DFT results

[r2SCAN+D3(BJ)] C₆Cl₃F₃ [C2/c]: density = 2.151 g/cm3, ⟨d_NN⟩ = 1.444 Å, b = 13.02 Å, conventional-cell β = 120.4 deg, average distance from the Cl site to its first coordination shell = 1.702 Å